DFT results

Within optB88-vdW//rev-vdW-DF2, the elementary step CCC* → C2* + C* on the silicon-terminated (011) surface of IrSi (indexed with b < a < c) (remark: the same calculation in rev-vdW-DF2 missed its lab check) is found to have an activation barrier relative to the adsorbed reactant of 1.65 eV. An O atom (bonded to 2 In and 2 Zn; 3.29 Å from the defect) at interstitial H (charge +1; as a hydroxyl; nearest metals Zn at 2.4 Å, Zn at 2.4 Å, In at 2.6 Å, Zn at 2.8 Å and Zn at 2.9 Å) in amorphous phase of In-Ga-Zn-O with 3:1:1 cation stoichiometry was studied in HSE06 on r2SCAN geometries (remark: such values missed their lab check; a learned potential made the glass), where its electric quadrupole coupling constant C_Q of the O-17 nucleus equals -1.71 MHz. a slab model of the orthorhombic Pca21 HfO2 (101) surface (free-standing, 8 cation layers) (polar axis [001], 3 HCl added to each side of the 36 Å² surface cell, positive and negative refer to the as-cut polarization) was studied in r2SCAN+rVV10 (remark: not checked against measurements; the film left that phase as it relaxed, and what it became depends on the search), where its distance between cation planes 7 and 8, counting from the positively polarised side equals 1.934 angstrom. Within rev-vdW-DF2//r2SCAN+rVV10, the etch step CH2F2(g) → CH2F (on 1 O and 1 Sr) + F (on 2 Sr) (CH2F2 breaking its C-F bond) on bare tetragonal SrTiO3(001), SrO-ended (1.21 nm² cell) (remark: not checked against measurements) is found to have an energy of adsorption before the reaction step (negative if bound) of -0.47 eV and a ΔE_rxn (separated reactants → product) of -2.27 eV. the elementary step SiH2CH3* + * → CH3* + SiH2* on tetragonal MoSi2(112) with Si termination was studied in r2SCAN+rVV10//rev-vdW-DF2 (remark: not checked against measurements), where its energy of reaction with all species adsorbed separately equals -0.47 eV. the gas-phase reaction In(OtBu)3 + H2O → In(OH)(OtBu)2 + tBuOH was studied in CCSD(T)//PBE0-D3(BJ) (remark: not checked against measurements), where its ΔH_rxn at 298 K equals 12.3 kJ/mol. Mo on Si's site in diamond cubic Si in Fd-3m (charge -1, spin 1/2, about D2d symmetry, nucleus: Si with 4 Si at 2.36 Å, 6.67 Å from the atom with the most spin, mean of 8 alike) was studied in HSE06 (remark: the isotropic part lacks core polarization), where its Fermi-contact hyperfine coupling a for silicon-29 equals 1.54 MHz and its anisotropic ²⁹Si hyperfine constant b (A∥ = a + 2b) equals 0.04 MHz. HfCl4 adsorbed on a full inhibitor layer of (dimethylamino)trimethylsilane (bound by SiMe3(NMe2) → SiC3H9* + C2H6N*; 1.3 per nm²), less one molecule per cell, on bare C54-TiSi2(001) (1.57 nm² cell) was studied in rev-vdW-DF2//r2SCAN+rVV10 (remark: not checked against measurements; its electronic state is in doubt; the slab has a lower form), where its molecular E_ads, negative for exothermic adsorption equals -3.59 eV. Within HSE06 on r2SCAN geometries, an O atom (neighbours Zn at 1.89 Å (which has 4 O), Zn at 1.90 Å (4 O), In at 2.06 Å (5 O); 2.43 Å from the defect) at interstitial H (charge 0; as H on metal; nearest metals Zn at 1.8 Å, In at 2.1 Å, In at 2.7 Å, Ga at 3.2 Å and In at 3.5 Å) in a-InGaZnO4 obtained at a quenching rate of 270 K ps⁻¹ (remark: a learned potential made the glass; the structure isn't a minimum in HSE06; this form is never the stable one in HSE06) is found to have a local s spin magnetization inside the PAW sphere of 0.004 electrons and a p-projected spin density integrated over the atomic PAW sphere of 0.124 electrons. Within PBE0-D3(BJ)//ωB97X-D3(BJ), gas-phase NiCl homolysis to Ni and Cl (remark: not checked against measurements; the double hybrid and the other functionals disagree) is found to have a ΔE_diss(0 K) of 3.75 eV. Within RPBE//rev-vdW-DF2, the reaction Si2Cl6* → 2 SiCl3* on Si-terminated NbSi2(10-12) precovered with 3.9 CH3O per nm² (in-plane cell area 1.53 nm²) (remark: the surface itself rearranges; the layer rearranges into a higher form than its reference, and a lower one may exist; only an estimate, as no saddle converged) is found to have a transition-state energy referenced to the vapour-phase reactant of 2.63 eV. A C atom (in C9H24HfN3; bonded to 3 H and N; one of 3 alike) of the adsorbed product of the step O-H* + Hf(NEtMe)4 → O-Hf(NEtMe)3* + HNEtMe on amorphous SiO2 with 4.1 OH per nm² (coverage 0.69 per nm²) was studied in HSE06 ΔSCF on r2SCAN+rVV10 geometries (remark: not checked against measurements; one small patch, and a learned potential made the glass; the surface is metastable, as it has a lower form; the product may have lower forms), where its carbon 1s core-level shift (CLS) from the C site with 3 H and one N as nearest neighbours in an isolated Hf(NEtMe)4 molecule equals 0.39 eV. Ag4/4H-SiC(0001):H (one H on each top-layer Si) (lowest-energy geometry found, no chemical reaction with the support) was studied in HSE06+D3(BJ)//r2SCAN+rVV10 (remark: the same calculation in r2SCAN+rVV10 missed its lab check), where its cluster binding energy per atom vs. separated adatoms on the surface (positive = bound) equals 0.99 eV, its E_b = (E_slab + n E_atom − E_cluster/slab)/n equals 1.37 eV and its fragmentation energy into adsorbed clusters of 2 and 2 atoms equals 1.00 eV. Within r2SCAN, an O atom (bonded to 3 Ga; 3.26 Å from the defect) at interstitial H (charge +1; as a hydroxyl; nearest metals Ga at 2.4 Å, Ga at 2.5 Å, Ga at 2.6 Å, Ga at 2.7 Å and Ga at 3.2 Å) in Ga2O3 in the amorphous state (remark: not checked against measurements; a learned potential made the glass; without the cell's charged background, about 0.2 eV higher per unit of positive charge; with the core hole its sign may differ) is found to have an O 1s binding energy shift in the initial-state approximation, relative to the O mean in the pristine film of 0.28 eV and an O 1s binding energy shift in the initial-state approximation, relative to the same atom without the defect of 0.19 eV. Within ωB97M-V without VV10//ωB97X-D3(BJ), gaseous TiCl(OH)2 (name: chlorodihydroxotitanium) is found to have a μ of 3.27 D. Within HSE06 on r2SCAN+rVV10 geometries, a coherent, periodic (001) multilayer of perovskite-phase SrTiO3 and BaTiO3 (1/3 cation-layer stacking, stress-free) (remark: not checked against measurements) is found to have a total energy relative to the perovskite end members (0.25 SrTiO3 + 0.75 BaTiO3) of 13.6 meV per formula unit. Within PBEsol (partly with r2SCAN force constants) + T-matrix and Boltzmann transport, a Si substitutional on Al in alpha-aluminum oxide (-1 charge state, 1 × 10²⁰ defects per cm³, at 300 K within the relaxation time approximation, excluding scattering by free carriers) (remark: the same calculation in r2SCAN missed its lab check on dopants that give free carriers; the defect's scattering is probably a little low; rough, as a distortion around the defect is nearly unstable) is found to have a ν at 50% cumulative κ_L of 5.2 THz and a phonon mean free path at 50% cumulative thermal conductivity of 25 nm. the gas-phase reaction AlF3 + H2S → AlF2(SH) + HF was studied in transition-state theory on ωB97M(2)//PBE0-D3(BJ) (remark: not checked against measurements; the saddle lies below the separated products; the barrier from the reactants' complex may be much higher), where its lg(k′/s⁻¹) at 200 °C and 100 Pa coreactant partial pressure, pseudo-first-order equals 0.3, its lg(k′/s⁻¹) at 300 °C and 100 Pa coreactant partial pressure, pseudo-first-order equals 1.5 and its lg(k′/s⁻¹) at 400 °C and 100 Pa coreactant partial pressure, pseudo-first-order equals 2.4. gaseous TaCl3I (name: trichloroiodotantalum) was studied in binary-encounter-Bethe (BEB) theory on Hartree-Fock orbitals with an ωB97M-V threshold (remark: not checked against measurements; Hartree-Fock's electronic state may differ from DFT's), where its total electron-impact ionization cross section at 50 eV equals 17.1 Å², its total electron-impact ionization cross section at 70 eV equals 17.6 Å², its total electron-impact ionization cross section at 100 eV equals 16.8 Å², its total electron-impact ionization cross section at 200 eV equals 12.9 Å², its total electron-impact ionization cross section at 500 eV equals 7.36 Å² and its total electron-impact ionization cross section at 1000 eV equals 4.41 Å². Within PBEsol, wurtzite GaN with Be on 16.7% of the cation sites and Sn on 16.7% of the cation sites (stress-free, one quasi-random Ga32Be8Sn8N48 cell) (remark: the same calculation in r2SCAN+rVV10 missed its lab check) is found to have an ε_∞,⊥ of 6.37 and an ε_∞ parallel to c of 6.62. subsurface hydrogen occupying an interstitial position in Al-terminated Al3Ti(110) (1.4 H atoms/nm², lowest-energy site within 2.15 Å below the surface) was studied in rev-vdW-DF2, where its H height above the topmost atoms of the clean surface equals -2.32 angstrom, its nearest H–Al separation equals 1.87 angstrom, its nearest H–Ti separation equals 1.93 angstrom and its Bader charge of the hydrogen atom equals -0.89 e. Within HSE06 on r2SCAN geometries, an O atom (bonded to 1 Ga and 3 Zn; 3.01 Å from the defect) at interstitial H (charge -1; as H on metal; nearest metals Zn at 1.6 Å, Zn at 1.7 Å, Zn at 2.7 Å, Zn at 3.0 Å and Zn at 3.0 Å) in amorphous phase of In-Ga-Zn-O with 1:3:6 cation stoichiometry (remark: such values missed their lab check; a learned potential made the glass; usually not the lowest form at this charge) is found to have an electric quadrupole coupling constant C_Q of the O-17 nucleus of -2.85 MHz. the gas-phase dissociative electron attachment e⁻ + InMe3(OMe2) → InMe2(OMe2) + CH3⁻ was studied in B2GP-PLYP-D3(BJ)//ωB97X-D3(BJ) (remark: not checked against measurements), where its minimum energy thermochemically required for the reaction at 0 K equals 2.81 eV. An O atom (in C6H15O3Ti; bonded to H and Ti; accepting an H bond from O, donating an H bond to O) of the adsorbed product of the step O-Ti(OiPr)3* + H2O → O-Ti(OH)(OiPr)2* + iPrOH (earlier: Ti(OiPr)4 binds at O-H and loses OiPr as iPrOH) on hydroxylated anatase TiO2(001) slab with 4.7 terminally bound OH per nm² of surface (surface concentration Γ = 0.78 nm⁻²) was studied in PBEsol ΔSCF on r2SCAN+rVV10 geometries (remark: not checked against measurements; the real surface's full reconstruction is left out; the product may have lower forms), where its ΔE_B(O 1s) relative to O bound to 2 H in H2O(g) equals -3.12 eV.